## alpha-Al2O3 [R-3c], Na on Al's site, in its lowest form at each charge
HSE06 results
remark: not checked against measurements
Ω_rel at q = 0: 9.7 Å³

## carbon (C) [Fd-3m], yttrium at a substitutional site (Y_C), most stable geometry for each charge state
DD-r2SCAN results
remark: the spin is unsure
relaxation volume (charge state +1, electron reservoir at the VBM): 16.9 Å³
trace of the relaxation volume tensor for q = +1, EF at the CBM: 17.8 Å³
lowest (most negative or least positive) strain derivative of the formation energy among defect orientations, (001) biaxial tension, charge state +1, Fermi level at the valence band maximum: -888 meV/%
biaxial strain coefficient of the defect formation energy ((001) plane, tensile positive), highest value over all orientations, charge state +1, Fermi energy at the valence-band edge: -885 meV/%
lowest slope of formation energy vs. tensile strain among defect orientations, uniaxial stress along [110], charge +1, Fermi level at the valence band maximum: -573 meV/%
max ∂E_form/∂ε for [110] uniaxial stress, tension positive, maximum taken over orientations, charge state q = +1, εF = VBM: -306 meV/%

## baddeleyite-type hafnium(IV) oxide, barium replacing hafnium (Ba_Hf), most stable geometry for each charge state
r2SCAN results
remark: not checked against measurements
relaxation volume (charge state -2, electron reservoir at the VBM): 20.0 Å³
trace of the relaxation volume tensor for q = -2, EF at the CBM: 18.3 Å³
formation energy shift per percent of tensile biaxial (001) strain, q = -2, at EF = EV: -435 meV/%
formation energy change per unit tensile strain under [100] uniaxial stress, q = -2, EF at the valence band maximum: -191 meV/%

## cubic yttrium sesquioxide [Ia-3], arsenic interstitial (As_i), in the energetically most favorable arrangement on its migration route
PBEsol results
remark: a rival form or path lies close; not checked against measurements
relaxation volume (charge state -1, electron reservoir at the VBM): 24.6 Å³
trace of the relaxation volume tensor for q = -1, EF at the CBM: 20.5 Å³

## boron nitride (BN) [F-43m], boron-site vacancy (V_B), most stable geometry for each charge state
r2SCAN results
remark: not checked against measurements
relaxation volume (charge state -2, electron reservoir at the VBM): 2.5 Å³
trace of the relaxation volume tensor for q = -2, EF at the CBM: 1.4 Å³
formation energy shift per percent of tensile biaxial (001) strain, q = -2, at EF = EV: -97 meV/%
lowest slope of formation energy vs. tensile strain among defect orientations, uniaxial stress along [110], charge -2, Fermi level at the valence band maximum: -78 meV/%
max ∂E_form/∂ε for [110] uniaxial stress, tension positive, maximum taken over orientations, charge state q = -2, εF = VBM: -19 meV/%

## diamond cubic elemental silicon, hydrogen-nitrogen pair (H_i–N_Si), most stable geometry for each charge state
DD-r2SCAN results
Ω_rel at q = 0: -13.7 Å³
slope of the defect formation energy versus biaxial strain in the (001) plane (tensile positive) for charge state 0: 107 meV/%
dE_f/dε for uniaxial stress ∥ [110] (ε > 0 in tension, q = 0, min. over orientations): -36 meV/%
strain sensitivity of the defect formation energy under [110] uniaxial tensile stress, signed maximum over orientations (q = 0): 136 meV/%

## B1 titanium(IV) carbide, fluorine interstitial (F_i), in the energetically most favorable arrangement on its migration route
r2SCAN results
remark: a rival form or path lies close; not checked against measurements
trace of the relaxation volume tensor: 10.1 Å³

## zirconium disilicide (ZrSi2) [Cmcm], aluminum replacing zirconium (Al_Zr)
r2SCAN results
relaxation volume V_rel calculated with a supercell of 216 lattice sites: -0.9 Å³
d_min(defect–Si): 2.62 Å
off-center displacement of the Al defect atom: 0.30 Å
net atomic charge of the Al defect atom from Bader analysis: 1.80 e

## fcc aluminium, phosphorus at a substitutional site (P_Al)
RPBE results
remark: the same calculation in PBEsol missed its lab check
trace of the relaxation volume tensor: -2.3 Å³
dE_f/dε for biaxial strain in the (111) plane, tension positive: 12 meV/%
strain derivative of the defect formation energy under uniaxial tension along [100]: 3 meV/%

## Os2Al3 [I4/mmm], Os vacancy
r2SCAN results
relaxation volume V_rel calculated with a supercell of 125 lattice sites: -1.0 Å³

## β-trisilicon tetranitride, hydrogen-hydrogen pair (H_i–H_i), most stable geometry for each charge state
DD-r2SCAN results
remark: the pair may not be bound; not checked against measurements
relaxation volume (charge state +2, electron reservoir at the VBM): 4.5 Å³
trace of the relaxation volume tensor for q = +2, EF at the CBM: 9.1 Å³
formation energy shift per percent of tensile biaxial (001) strain, q = +2, at EF = EV: -167 meV/%
formation energy change per unit tensile strain under [100] uniaxial stress, q = +2, EF at the valence band maximum: -48 meV/%

## monoclinic zirconium(IV) oxide [P2_1/c], fluorine replacing oxygen (F_O), most stable geometry for each charge state
HSE06 results
remark: not checked against measurements
relaxation volume (charge state +1, electron reservoir at the VBM): 0.5 Å³
trace of the relaxation volume tensor for q = +1, EF at the CBM: 0.0 Å³
formation energy shift per percent of tensile biaxial (001) strain, q = +1, at EF = EV: 24 meV/%
formation energy change per unit tensile strain under [100] uniaxial stress, q = +1, EF at the valence band maximum: 25 meV/%

## cuprite red copper oxide, hydrogen-chlorine pair (H_i–Cl_O), most stable geometry for each charge state
HSE06 results
remark: not checked against measurements
relaxation volume (charge state +1, electron reservoir at the VBM): 11.0 Å³
trace of the relaxation volume tensor for q = +1, EF at the CBM: 14.9 Å³

## alpha-quartz silicon(IV) oxide, fluorine-arsenic pair (F_O–As_Si), most stable geometry for each charge state
r2SCAN results
remark: not checked against measurements
relaxation volume (charge state -2, electron reservoir at the VBM): 10.6 Å³
trace of the relaxation volume tensor for q = -2, EF at the CBM: -19.2 Å³
formation energy shift per percent of tensile biaxial (001) strain, q = -2, at EF = EV: -80 meV/%
lowest slope of formation energy vs. tensile strain among defect orientations, uniaxial stress along [100], charge -2, Fermi level at the valence band maximum: -62 meV/%
max ∂E_form/∂ε for [100] uniaxial stress, tension positive, maximum taken over orientations, charge state q = -2, εF = VBM: 5 meV/%

## hafnium(IV) silicate (HfSiO4) [I4_1/amd], titanium replacing hafnium (Ti_Hf), most stable geometry for each charge state
HSE06 results
remark: not checked against measurements
relaxation volume (charge state -1, electron reservoir at the VBM): -0.6 Å³
trace of the relaxation volume tensor for q = -1, EF at the CBM: -4.6 Å³

## 4H-carborundum, fluorine-oxygen pair (F_i–O_C), most stable geometry for each charge state
r2SCAN results
remark: not checked against measurements
Ω_rel at q = 0: 11.0 Å³
slope of the defect formation energy versus biaxial strain in the (001) plane (tensile positive) for charge state 0: -235 meV/%
dE_f/dε for uniaxial stress ∥ [100] (ε > 0 in tension, q = 0, min. over orientations): -132 meV/%
strain sensitivity of the defect formation energy under [100] uniaxial tensile stress, signed maximum over orientations (q = 0): -18 meV/%